1. monoclinic ZrO2 (P21/c), Be on Zr's site, charge -1, spin 1/2, about C1 symmetry, nucleus: Zr with 7 O at 2.04 to 2.27 Å, 2.27 Å from the atom with the most spin: r²SCAN on HSE06 geometries (remark: this charge is never the stable one; the isotropic part lacks core polarization; in a test radical the isotropic part was over 25% off the all-electron value) ⁹¹Zr anisotropic hyperfine coupling constant b (A∥ = a + 2b) 0.52 MHz